Computed values

Calculations on P on the Mg site ($\mathrm{P_{Mg}}$) in cubic ordered Mg$_{0.25}$Zn$_{0.75}$Se [P$\bar{4}$3m, cubic] (ordered alloy) with r²SCAN with HSE06 band edges yield a zero-phonon transition energy for hole capture by the q = 0 defect of 1.74 eV, a structural relaxation energy after a defect of charge 0 captures a hole of 0.95 eV, a mean energy of the phonons coupled to hole capture by a centre of charge 0 of 16 meV, a lower bound on the HR factor for hole capture at charge 0 of 58.8, a classical hole capture barrier (q = 0) of 0.17 eV and a 300 K emission peak width (FWHM) for capture of a VBM hole by the 0 charge state of 0.53 eV. Calculations on interstitial Ti in Ga3AlP4 [P-43m] (an ordered alloy) with r²SCAN with HSE06 band edges (remark: a lower state may be missing) yield an E$_{ZPL}$ (electron capture, initial charge +2) of 1.61 eV, a Franck–Condon shift for electron capture at charge +2 of 0.11 eV and an emission bandwidth at 300 K for electron capture by a center of charge +2 of 0.18 eV. With HSE06, we obtain for Sc on the Si site ($\mathrm{Sc_{Si}}$) in orthorhombic Si$_2$CN$_4$ [Aea2, orthorhombic] (remark: not checked against measurements) an E$_{ZPL}$ (electron capture, initial charge 0) of 5.14 eV, a Franck–Condon shift for electron capture at charge 0 of 0.57 eV, an average phonon energy ⟨ħω⟩ for electron trapping at a defect of charge 0 of 85 meV, a Huang–Rhys factor (lower bound) for electron capture in the 0 charge state of 6.7, a classical NMP barrier (e⁻ capture, initial charge state 0) of 9.09 eV and a PL peak position for radiative electron capture by the 0 charge state of 4.57 eV. With r²SCAN+rVV10 with HSE06 band edges, we obtain for Si on the Zn site ($\mathrm{Si_{Zn}}$) in tetragonal ordered Mg$_{0.5}$Zn$_{0.5}$Se [P$\bar{4}$m2, tetragonal] (ordered alloy) a zero-phonon transition energy for hole capture by the q = 0 defect of 1.85 eV and a structural relaxation energy after a defect of charge 0 captures a hole of 1.29 eV. Calculations on Re on the Ti site ($\mathrm{Re_{Ti}}$) in tetragonal PbTiO$_3$ with HSE06 yield a zero-phonon transition energy for hole capture by the q = +1 defect of 1.67 eV, a structural relaxation energy after a defect of charge +1 captures a hole of 0.92 eV, a mean energy of the phonons coupled to hole capture by a centre of charge +1 of 85 meV, a lower bound on the HR factor for hole capture at charge +1 of 10.8, a classical hole capture barrier (q = +1) of 0.15 eV and an emission peak energy for radiative hole capture in charge state +1 of 0.75 eV. With HSE06, we obtain for Ag on the Y site ($\mathrm{Ag_{Y}}$) in rhombohedral YOF an E$_{ZPL}$ (electron capture, initial charge -1) of 4.13 eV, a Franck–Condon shift for electron capture at charge -1 of 1.33 eV, an average phonon energy ⟨ħω⟩ for electron trapping at a defect of charge -1 of 58 meV, a Huang–Rhys factor (lower bound) for electron capture in the -1 charge state of 23.0, a classical NMP barrier (e⁻ capture, initial charge state -1) of 1.47 eV and a PL peak position for radiative electron capture by the -1 charge state of 2.80 eV. With r²SCAN with HSE06 band edges, we obtain for Ce on Ge's site in GeSi3 [P-4m2] (an ordered alloy) (remark: a charge may not be stable; this method missed its lab check on levels) a zero-phonon transition energy for hole capture by the q = 0 defect of 0.47 eV, a structural relaxation energy after a defect of charge 0 captures a hole of 0.19 eV, a mean energy of the phonons coupled to hole capture by a centre of charge 0 of 19 meV, a lower bound on the HR factor for hole capture at charge 0 of 9.9, a classical hole capture barrier (q = 0) of 0.10 eV and a 300 K emission peak width (FWHM) for capture of a VBM hole by the 0 charge state of 0.24 eV. With DD-RSH-CAM, we obtain for In on the Ge site ($\mathrm{In_{Ge}}$) in triclinic ordered GeSe$_{0.75}$S$_{0.25}$ [P$\bar{1}$, triclinic] (ordered alloy, Wyckoff 2i, site coordination 1 S + 2 Se, d$_{avg}$ = 2.53 Å) (remark: a charge may not be stable; this method missed its lab check on levels) an E$_{ZPL}$ (electron capture, initial charge 0) of 0.91 eV, a Franck–Condon shift for electron capture at charge 0 of 0.23 eV, an average phonon energy ⟨ħω⟩ for electron trapping at a defect of charge 0 of 22 meV, a Huang–Rhys factor (lower bound) for electron capture in the 0 charge state of 10.4, a classical NMP barrier (e⁻ capture, initial charge state 0) of 0.51 eV and a PL peak position for radiative electron capture by the 0 charge state of 0.68 eV.